{"compound": "TiHfS4", "space_group": "P-6m2", "method": "r2SCAN+D3(BJ)", "lowest optical phonon at the zone centre (negative if imaginary) [cm⁻¹]": 24.90}
{"compound": "cubic InTa7", "space_group": "Fm-3m, no. 225", "method": "PBEsol", "lowest optical phonon at the zone centre (negative if imaginary) [cm⁻¹]": 58.98}
{"compound": "orthorhombic Bi4SbSc5", "space_group": "Immm, no. 71", "method": "PET-OMAD-S (machine-learned potential)", "lowest optical phonon at the zone centre (negative if imaginary) [cm⁻¹]": 43.27}
{"compound": "tetragonal CuMgY2", "space_group": "P4/mmm, no. 123", "method": "MACE-MPA-0 (machine-learned potential)", "lowest optical phonon at the zone centre (negative if imaginary) [cm⁻¹]": 87.44}
{"compound": "chalcopyrite-type CuN2P", "system": "+1.6% uniaxial strain along [001]", "method": "PBEsol", "lowest optical phonon at the zone centre (negative if imaginary) [cm⁻¹]": 119.5, "mean lattice thermal conductivity at 300 K [W/(m K)]": 15.64, "lattice thermal conductivity across the c axis at 300 K [W/(m K)]": 14.41, "lattice thermal conductivity along the c axis at 300 K [W/(m K)]": 18.09, "mean lattice thermal conductivity at 300 K with a single isotope of each element [W/(m K)]": 15.71}
{"compound": "Rb2LaScS4", "space_group": "P-3m1", "system": "on the lattice of Rb2YScS4", "method": "PBEsol", "lowest optical phonon at the zone centre (negative if imaginary) [cm⁻¹]": 53.44, "mean electronic relative permittivity": 5.631, "long-wavelength refractive index (mean over directions)": 2.373, "birefringence (extraordinary less ordinary index)": -0.299}
{"compound": "monoclinic Ag2AsBiO6", "space_group": "C2, no. 5", "method": "PBEsol", "lowest optical phonon at the zone centre (negative if imaginary) [cm⁻¹]": 67.71}
{"compound": "CsKH2S2", "space_group": "Pm", "system": "+2% biaxial strain in the (100) plane, other dimensions held", "method": "r²SCAN", "lowest optical phonon at the zone centre (negative if imaginary) [cm⁻¹]": 37.62, "mean electronic relative permittivity": 2.637, "long-wavelength refractive index (mean over directions)": 1.624}